With MACE-MPA-0 (machine-learned potential), we obtain for rhombohedral Zn₂Cu₇Sc₃ (space group R3̄m, rhombohedral) a ΔHf of -0.2 eV/atom.

With r²SCAN+rVV10, we obtain for a tetragonal Cu₂La₄O(100) slab (space group I4/mmm, tetragonal) (9.8 Å thick) an electron work function of 2.5 eV.

With r2SCAN, we obtain for rhombohedral Ag₆Nb₂Ta (space group R3̄m, rhombohedral) a density of 10.94 g cm⁻³, a nearest-neighbor distance averaged over all atoms of 2.693 Å, a cell parameter a of 8.111 Å, a unit-cell edge length c of 8.103 Å, an average distance from Nb to its 14 nearest neighbors of 2.976 Å and an average distance from Ta to its 14 nearest neighbors of 2.977 Å.

Calculations on a neutral zirconium vacancy defect (13-fold site) in monoclinic In₂PdPt₂Zr₃Mg (space group Cm, monoclinic) (27-atom supercell, referenced to the pure elements) with PBEsol yield a formation energy of 2.7 eV.

With EV93, we obtain for orthorhombic Bi₂S₂Se (space group Immm, orthorhombic) a hole effective mass (harmonic mean over directions) of 0.253 mₑ.

Calculations on a neutral oxygen vacancy defect (site 2 of 2) in monoclinic NiMg₅O₆ (space group C2/m, monoclinic) (36-atom supercell, referenced to the pure elements) with r2SCAN yield a formation energy of 6.6 eV.

Calculations on a neutral antimony vacancy defect (site 2 of 2) in monoclinic Sn₃In₃Au₄Sb₂ (space group Cm, monoclinic) (36-site supercell) with vdW-DF-C09 yield a DOS within ~0.4 eV of EF of 0.398 states/eV per atom.

Calculations on ZrSn3SSe7 (space group P1) with revPBE0 yield a calculated widest DOS gap near the Fermi level EF of 1.175 eV and a calculated electronic gap between occupied and empty levels of 1.175 eV.

Calculations on an isolated sheet of monoclinic Bi₂Sb₂S₃Te₃ (space group Pm, monoclinic) (2L) with HSE06+D3(BJ) yield a calculated lowest direct bandgap of 0.993 eV.

With BEEF-vdW, we obtain for orthorhombic Ni₄Co₂TaTi (space group Pmm2, orthorhombic) a DOS within ~0.4 eV of EF of 0.905 states/eV per atom, a spin polarisation near the Fermi level of -37.76 % and a maximum spin magnetic moment on a single atom of 1.133 Bohr magnetons.

Calculations on the (001) surface of ZnSi2O5 (space group Cmcm) (9.7 Å film) with rigid-ion Morse (force field) yield a specific surface energy of 1.1 J m-2.

With r2SCAN, we obtain for the (101) surface of Nb5Te4 (space group I4/m) (6.8 Å film) a specific surface energy of 1.0 J m-2.

Calculations on a monoclinic Zr₂Mg(101̄1) slab (space group C2/m, monoclinic) (8.2 Å thick) with PBEsol yield an electron work function of 4.0 eV.

Calculations on Mg2CdHgTe2Se2 (space group P1) with r2SCAN yield a conduction-band effective mass of 0.15 mₑ.

With PET-OMat-S (machine-learned potential), we obtain for a tetragonal Bi₂Zn₂Ba(100) slab (space group I4/mmm, tetragonal) (5.0 Å thick) a specific surface energy of 0.4 J m-2.

Calculations on rhombohedral Sn₄Ti₇ (space group R3̄m, rhombohedral) with PBEsol yield an average volume per atom of 18 Å³/atom.